formula, symmetry, functional, surface formation energy [J m-2]
ZnSnF4 (111), Pnna, r2SCAN, 0.27